{"formula": "cubic HfC", "sg": "Fm-3m, #225", "case": "Pd diffusion by exchange with a vacancy, substitutional on the C site, paired with V_C", "xc": "optB86b-vdW on r2SCAN geometries", "remark": "not checked against measurements", "impurity–vacancy binding energy (positive if attractive) [eV]": 0.17}
{"formula": "non-crystalline In-Ga oxide of metal composition In:Ga = 1:5", "case": "O atom (bonded to 3 Ga at 1.85 to 1.86 Å), defect-free, melt-quenched sample 7", "xc": "HSE06 on r2SCAN geometries", "remark": "such values missed their lab check; a learned potential made the glass", "C_Q(¹⁷O) [MHz]": 6.99}
{"formula": "Ni(tmeda)Cl2 adsorbed on Ni/Si-terminated NiSi(111) precovered with 3.9 I per nm²", "case": "1.54 nm² cell, tmeda: tetramethylethylenediamine", "xc": "optB88-vdW//rev-vdW-DF2", "remark": "the same calculation in rev-vdW-DF2 missed its lab check on clean surfaces; it may split as it lands; it binds differently on the clean surface", "adsorption energy difference from the bare surface (positive if weaker) [eV]": 0.54}
{"formula": "a-InGaZnO4 cooled at a rate of 3 × 10¹² K/s", "case": "O atom (bonded to 1 In, 1 Ga and 1 Zn; 3.19 Å from the defect) at an O vacancy with one H 2.9 Å away (charge -1; as H on metal; the missing O was bonded to 3 In; the metals nearest to the vacant site are In at 1.9 Å, In at 1.9 Å, In at 2.0 Å, Zn at 2.9 Å and Ga at 3.5 Å)", "xc": "LAK on r2SCAN geometries", "remark": "such values missed their lab check; a learned potential made the glass; metals trap two of the electrons, and in HSE06 such forms are almost never as stable as charge +1; includes a lasting rearrangement of the glass", "C_Q(¹⁷O) [MHz]": 4.31}
{"formula": "a-In–Ga–Zn–O with cation ratio In:Ga:Zn = 2:1:3", "case": "O atom (bonded to 2 In, 1 Ga and 1 Zn; to 1 In, 1 Ga and 1 Zn without the defect; 3.43 Å from the defect) at an O vacancy (charge +2; the missing O was bonded to 2 Ga and 2 Zn; nearest metals Ga at 2.1 Å, Zn at 2.2 Å, Zn at 2.4 Å, Ga at 2.4 Å and Zn at 3.2 Å)", "xc": "DFT (r2SCAN)", "remark": "such values missed their lab check; a learned potential made the glass", "C_Q(¹⁷O) [MHz]": 3.37, "electric-field-gradient (EFG) asymmetry η": 0.65}
{"formula": "non-crystalline In-Ga oxide of metal composition In:Ga = 2:1", "case": "Ga atom (bonded to 4 O at 1.82 to 1.86 Å), defect-free, melt-quenched sample 8", "xc": "DFT (r2SCAN)", "remark": "such values missed their lab check; a learned potential made the glass", "⁷¹Ga quadrupole coupling constant (C_Q) [MHz]": 16.1, "electric-field-gradient (EFG) asymmetry η": 0.27}
{"formula": "monoclinic ZrO2", "sg": "P21/c, #14", "case": "Au-on-Zr substitution, charge +2, spin 1/2, about C1 symmetry, nucleus: O with 3 Zr at 2.07 to 2.13 Å, 2.66 Å from the atom with the most spin", "xc": "r2SCAN on HSE06 geometries", "remark": "the sign means little, as η is near 1", "¹⁷O quadrupole coupling constant [MHz]": -0.93}
{"formula": "non-crystalline In-Zn oxide of metal composition In:Zn = 1:3", "case": "O atom (bonded to 1 In and 3 Zn; to 1 In and 2 Zn without the defect; 3.43 Å from the defect) at an O vacancy holding one H (charge -1; as H on metal; the missing O was bonded to 1 In and 3 Zn; nearest metals Zn at 1.9 Å, Zn at 2.0 Å, Zn at 2.1 Å, In at 2.2 Å and Zn at 3.1 Å)", "xc": "DFT (r2SCAN)", "remark": "such values missed their lab check; a learned potential made the glass; it may ionize in a larger cell; metals trap two of the electrons, and in HSE06 such forms are almost never as stable as charge +1", "C_Q(¹⁷O) [MHz]": 2.55, "electric-field-gradient (EFG) asymmetry η": 0.81}